Task: estimate the rSCAN result for a nanosheet of Ga1 In1 S1 Se1 [R3m] (1-layer slab).
Answer: conduction band minimum below the vacuum level 4.4 eV

Task: estimate the DFT (PBEsol) result for w-BN (11-20) [P63mc] (6.4 Å thin film).
Answer: conduction band minimum below the vacuum level 3.0 eV
As measured, BN (cubic, F-43m) has an electron affinity of -0.3 eV.

Task: estimate the TPSS result for the (11-20) surface of CdInAlO4 [R3m] (8.4 Å film).
Answer: conduction band minimum below the vacuum level 4.5 eV

Task: estimate the DFT (PBE) result for the (001) surface of ZrS2 [P21/c] (9.3 Å film).
Answer: conduction band minimum below the vacuum level 4.4 eV

Q: What does PBE+D3(BJ) give for the (10-10) surface of wurtzite CdS [P63mc] (10.7 Å film)?
A: The conduction band minimum below the vacuum level is 4.4 eV.
Experiment gives CdS (P63mc) an electron affinity of 4.5 eV.

Task: estimate the DFT (PBEsol) result for a nanosheet of In1 S1 [P63/mmc] (thickness of 2 layers).
Answer: conduction band minimum below the vacuum level 4.7 eV

Q: What does PBE+D3(BJ) give for a sheet of WSSe [R3m] (1 layer) (remark: doubtful)?
A: The conduction band minimum below the vacuum level is 3.9 eV.

Q: What does DFT (PBEsol) give for a nanosheet of Ga3 In1 Na2 O6 (remark: doubtful)?
A: The conduction band minimum below the vacuum level is 3.6 eV.

Task: estimate the LDA+U result for a nanosheet of Cr1 Ge1 Te3 [R-3] (thickness of 2 layers).
Answer: conduction band minimum below the vacuum level 4.9 eV

Q: What does DFT-LDA give for Al2 Ge1 O7 Si1 (010) [Cm] (7.8 Å thin film)?
A: The conduction band minimum below the vacuum level is 4.8 eV.

Task: estimate the HSE06@PBE result for the (110) surface of zinc-blende AlAs [F-43m] (16.2 Å film).
Answer: conduction band minimum below the vacuum level 4.1 eV
Measurements on AlAs (zincblende, F-43m) find an electron affinity of 3.5 eV (298 K).

Q: What does DFT (PBE) give for Bi1 Sb1 (11-20) [R3m] (9.0 Å thin film)?
A: The conduction band minimum below the vacuum level is 4.2 eV.

Q: What does r2SCAN meta-GGA give for Mg2 S1 Se1 (11-20) [R3m] (6.2 Å thin film)?
A: The conduction band minimum below the vacuum level is 2.9 eV.

Task: estimate the TPSS result for Pb2 S1 Se1 (110) [P4/mmm] (9.0 Å thin film).
Answer: conduction band minimum below the vacuum level 3.6 eV

Task: estimate the r2SCAN meta-GGA result for wurtzite SiGe (11-20) [P63mc] (9.8-Å-thick slab passivated with hydrogen).
Answer: conduction band minimum below the vacuum level 3.1 eV

Task: estimate the DFT (PBE) result for As1 Bi1 Ga1 In1 (11-20) [R3m] (6.6 Å thin film).
Answer: conduction band minimum below the vacuum level 4.1 eV

Task: estimate the DFT (PBE) result for Mg1 O6 Ta2 (001) [P42/mnm] (18.4 Å thin film).
Answer: conduction band minimum below the vacuum level 4.7 eV

Q: What does revPBE+D3(BJ) give for As1 In2 Sb1 (11-20) [P3m1] (6.8 Å thin film)?
A: The conduction band minimum below the vacuum level is 4.1 eV.

Q: What does DFT (PBEsol) give for Li1 Na1 Se1 (110) [F-43m] (18.4 Å thin film) (remark: doubtful: the cells may differ in a second way, such as a distortion that only some of them made, so their differences needn't come from the stated change)?
A: The conduction band minimum below the vacuum level is 2.2 eV.

Q: What does DFT (PBE) give for Ge1 O4 Si1 (001) [P2/c] (7.0 Å thin film)?
A: The conduction band minimum below the vacuum level is 4.5 eV.

Q: What does HSE06 hybrid DFT give for the (110) surface of zinc-blende CuCl [F-43m] (5.6 Å film)?
A: The conduction band minimum below the vacuum level is 3.5 eV.

Task: estimate the PBE0@PBE result for Ca2 I1 P1 (11-20) [R-3m] (17.2 Å thin film).
Answer: conduction band minimum below the vacuum level 1.7 eV

Q: What does DFT (PBE) give for the (11-20) surface of CdPbSeTe [P3m1] (9.2 Å film)?
A: The conduction band minimum below the vacuum level is 3.4 eV.

Task: estimate the DFT (PBE) result for Ga1 N2 Sc1 (001) [Fd-3m] (10.9 Å thin film).
Answer: conduction band minimum below the vacuum level 2.9 eV

Q: What does r2SCAN meta-GGA give for Ge3 Si1 (11-20) [R3m] (5.9-Å-thick slab passivated with hydrogen)?
A: The conduction band minimum below the vacuum level is 3.0 eV.

Q: What does PBE+D3(BJ) give for a nanosheet of Bi1 Sb1 Se1 Te2 [C2/m] (thickness of 3 layers)?
A: The conduction band minimum below the vacuum level is 4.5 eV.

Q: What does HSE06 hybrid DFT give for Ga1 P1 Ru2 (100) [P21] (4.8 Å thin film) (remark: doubtful: the step to a band edge, which was taken from another method's bands, may not hold here)?
A: The conduction band minimum below the vacuum level is 4.5 eV.

Task: estimate the r²SCAN+D3(BJ) result for a nanosheet of Ga2 Se1 Te1 [R3m] (thickness of 2 layers) (remark: doubtful).
Answer: conduction band minimum below the vacuum level 3.7 eV

Task: estimate the HSE06@PBE result for the (110) surface of SiO2 [I-4] (12.5 Å film).
Answer: conduction band minimum below the vacuum level 4.0 eV
Experiment gives SiO2 (amorphous) an electron affinity of 0.9 eV (300 K, approximate).

Task: estimate the TPSS result for a (001)-oriented surface of galena (PbS) [Fm-3m] (17.7 Å thin film).
Answer: conduction band minimum below the vacuum level 3.3 eV
In experiments on PbS (Fm-3m), the electron affinity is 4.6 eV (300 K).

Task: estimate the r²SCAN+D3(BJ) result for a nanosheet of Bi3 Sb1 Te6 [Pm] (thickness of 2 layers) (remark: doubtful).
Answer: conduction band minimum below the vacuum level 4.3 eV

Q: What does DFT (PBE) give for As1 In3 N1 Sb1 (11-20) [P3m1] (4.2 Å thin film)?
A: The conduction band minimum below the vacuum level is 3.9 eV.